Zr(CH3O)(CH3) adsorbed on Si-terminated ZrSi2(021) (axes c < a < b) | optB88-vdW//rev-vdW-DF2 (remark: the same calculation in rev-vdW-DF2 missed its lab check) | formation energy (against Zr(s), CH4(g), H2O(g) and H2(g)): -1.02 eV